| Compound | Symmetry | Method | Remark | Effective mass of electrons [m₀] |
|---|---|---|---|---|
| TeSeO₄ | C222₁, #20 | PBEsol | - | 0.92 |
| Ca₃Se₂Te | P-3m1, #164 | LDA | - | 0.35 |
| FrCuO₂ | Cmcm, #63 | PBEsol | doubtful | 1.54 |
| K₂PbF₂Cl₂ | I4/mmm, #139 | r2SCAN+rVV10+SOC | - | 0.65 |